Simulation summary

- tetragonal Y5Pt2Ag (space group I4/mcm), neutral Y on the Ag site (Y_Ag), 32-atom cell: r2SCAN+SOC DOS near EF (about ±0.4 eV) 0.952 states/eV per atom
- hexagonal V2IrC (space group P63/mmc): r²SCAN formation enthalpy -0.6 eV atom⁻¹
- CaCu2O3 (space group Pmmn), Cl substituting for O (4-fold site), 1 in 24: PBEsol+DMFT largest long-lived d-shell local moment in the paramagnetic state 0.670 μ_B, largest unscreened (instantaneous) d-shell local moment 0.934 μ_B
- cubic Ta3Ga2N (space group P4132): r²SCAN unit cell dimension a 6.980 Å, density ρ 13.60 g cm⁻³, mean NN distance 2.320 Å, min. internuclear distance 2.185 Å
- monoclinic Mn2Cl2BrI (space group Cm): SOGGA theoretical largest gap near EF 1.117 eV, theoretical E_LUMO − E_HOMO 1.117 eV
- orthorhombic Ir4CuAlGa2 (space group Amm2): HISS (remark: doubtful: it includes the strain energy of another functional's geometry) ΔH_mix relative to Ir4CuGa3 (I4/mmm) and Ir4CuAl3 (I4/mmm) 2.931 meV per atom
- monoclinic HfTa2MoC4 (space group C2/m): HSE12+SOC theoretical Eg 0.0 eV
- La6CO5 (space group C2/m), neutral La vacancy (site 1 of 2), 36-atom cell, from the pure elements: MACE-MPA-0 (machine-learned potential) E_form 2.1 eV
- wurtzite InBi(11-20) slab, 4.7 Å film: r²SCAN mean NN distance 2.881 Å, separation of the film's two opposite outermost atomic planes 3.041 Å, min. internuclear distance 2.881 Å
- monoclinic MgBeSi2As2P2 (space group C2): optB86b-vdW (remark: doubtful: it includes the strain energy of another functional's geometry) ΔH_mix relative to MgBeSi2As4 (I-4) and MgBeSi2P4 (I-4) 6.324 meV per atom
- orthorhombic Hf2ZrIn3 (space group Cmmm): MACE-MPA-0 (machine-learned potential) cell volume per atom 22 A^3/atom
- tetragonal TaWMo2 (space group P4/mmm): GGA-PBEsol cell volume per atom 16 A^3/atom